Computed values

formula & space group & functional & remark & mixing energy relative to Ba2Ag2Se3 and Sr2Ag2Se3 in the C2/m structure [meV atom⁻¹] \\
\hline
monoclinic Ba3SrAg4Se6 & Cm & r²SCAN+D3(BJ)-ATM & doubtful: it includes the strain energy of another functional's geometry & -7.787 \\
monoclinic BaSrAg2Se3 & Cm & HISS+SOC & doubtful: it includes the strain energy of another functional's geometry & 8.064 \\